DFT results

Formula  Space group  System  Method  Result
MgCaO2  Pmmn  on the lattice of MgCdO2  HSE06+BSE  lowest direct exciton binding energy 0.674 eV; 589 nm refractive index with excitonic contributions included 1.886
LaPd2Ga3  P6/mmm  -  r2SCAN meta-GGA  calculated VBM–CBM gap 0.00 eV
Ag2Zn2AlGaSe6  #1  -  DFT (PBEsol)  ΘD (elastic) 233.6 K
BaCaBi2O4I2  Amm2  +1% biaxial strain in the (001) plane  DFT (PBEsol)  atomic volume 23.0 Å³ per atom